Computed values

| Compound | Symmetry | Method | Remark | Heat of formation [eV/atom] | measured |
|---|---|---|---|---|---|
| tetragonal Pd2CuIn | I4/mmm | PET-OMat-S (machine-learned potential) | - | -0.41 | - |
| tetragonal zircon BiVO4 | I41/amd | vdW-DF2 | doubtful: it includes the strain energy of another functional's geometry | -2.29 | - |
| ScTi2N2 | Immm | r2SCAN | - | -1.71 | - |
| Fe2P-type Pd2Ge | - | r2SCAN | - | -0.53 | - |
| orthorhombic NbRh2 | Cmmm | RPA@r2SCAN | - | -0.51 | - |
| scheelite-type lanthanum arsenate | - | TM | - | -2.50 | LaAsO4 (P21/c): formation enthalpy -1556.9 kJ/mol (298 K) |
| trigonal ZrHfS3Te | P3m1 | r2SCAN | doubtful: it includes the strain energy of another functional's geometry | -1.61 | - |
| rhombohedral SbAlO3 | R3m | r2SCAN | - | -2.24 | - |
| Hf3Zr | Pmm2 | r2SCAN | - | 0.00 | - |
| tetragonal CsLi2TeBr | I4mm | PBEsol | - | -1.34 | - |
| triclinic Hg3Sb2BrCl | P1 | HSE06+D3(BJ) | - | -0.31 | - |
| orthorhombic Ti2Si3 | Fdd2 | r2SCAN | - | -0.50 | - |
| chalcopyrite CuAlS2 | I-42d | PET-OMat-S+D3(BJ) (machine-learned potential) | - | -0.88 | - |
| tetragonal ordered GaP0.2Sb0.8 | I-4 | SCAN | doubtful: it includes the strain energy of another functional's geometry | -0.21 | - |
| rhombohedral BaMoF6 | R-3m | optB86b-vdW | doubtful: it includes the strain energy of another functional's geometry | -3.15 | - |
| orthorhombic TiW2NbSi4 | Pmm2 | MS1 | doubtful: it includes the strain energy of another functional's geometry | -0.12 | - |
| hexagonal InAuO2 | P63/mmc | r2SCAN | - | -1.17 | - |
| Sn2STe3 | Cm | LDA | doubtful: it relaxed to a cell whose proportions differ from the given one's by over 8% | -0.07 | - |
| orthorhombic Zr2NbMoN4 | Pmm2 | r2SCAN+rVV10 | - | -1.42 | - |
| monoclinic ordered Si0.75Ge0.25S | Cm | LDA | - | -0.45 | - |
| monoclinic Cu2HgSnTeSe3 | Cm | PBEsol | - | -0.21 | - |
| cubic CdSiF6 | Fm-3m | SCAN+rVV10 | - | -3.05 | - |
| MoMn2Si | Fm-3m | r2SCAN+rVV10 | doubtful: it includes the strain energy of another functional's geometry | -0.17 | - |
| Ni4AuIn3 | P4/mmm | HSE06 | doubtful: it includes the strain energy of another functional's geometry | -0.16 | - |
| monoclinic BaCaPtO3 | C2/m | HSE06 | - | -2.09 | - |
| tetragonal GdTeF | P4/nmm | HSE06 | - | -2.72 | - |
| MoHf2S6 | R-3 | r2SCAN+rVV10 | - | -1.45 | - |
| hexagonal Ru3Pd3Ge2Si | P-6 | rev-vdW-DF2 | doubtful: it includes the strain energy of another functional's geometry | -0.14 | - |
| LiScRhP | F-43m | PET-MAD-S 1.6 (machine-learned potential) | - | -0.93 | - |
| hexagonal KInGe | P-6m2 | HSE06 | doubtful: it includes the strain energy of another functional's geometry | -0.15 | - |
| orthorhombic TiVSn2O8 | Immm | mBEEF | - | -2.39 | - |
| BeHg3Se2Te2 | Pmm2 | PET-OMat-S+D3(BJ) (machine-learned potential) | - | -0.16 | - |